Au3TaSe4 in P-42m, No. 111 by PET-OMat-S (machine-learned potential) → energy relative to the P-43m order 143.7 meV/atom